1. Ag2ICl (space group P4/mmm): vdW-DF3-opt2 V/N 24.8 Å3/atom
2. B7AlN8 (space group P3m1): GFN1-xTB (tight binding) V/N 6.5 Å3/atom